First-principles data

When Cd2SeTe [I-42d, #122] (1 GPa) is calculated with r²SCAN+SOC, the calculated minimum direct band gap is 0.912 eV.

When stibnite Sb2S3 [Pnma] (+1.5% biaxial strain in the (001) plane) is calculated with r²SCAN50, the calculated minimum direct band gap is 3.888 eV. In the lab, unstrained Sb2S3 (Pnma) shows a smallest direct gap of 1.72 eV (single crystal, optical absorption).

When Al2PAs [I-42d] is calculated with GW (G₀W₀@HSE06), the calculated minimum direct band gap is 2.482 eV.

When TaMnCoAl [F-43m, #216] (4.5 GPa) is calculated with GW (G₀W₀@HSE06), the calculated minimum direct band gap is 0.887 eV.

When LaYW2N6 [Amm2] is calculated with HSEsol+SOC, the calculated minimum direct band gap is 2.235 eV.

We ran r²SCAN+SOC on Hf3SnO8 [P-43m] (on the lattice of Hf3GeO8) and found that its calculated minimum direct band gap is 4.878 eV.

We ran DD-r²SCANH on triclinic Mg2V2O7 and found that its calculated minimum direct band gap is 5.518 eV.

We ran DFT-r2SCAN on Sc2AlN3 [C2/m, #12] and found that its calculated minimum direct band gap is 1.710 eV.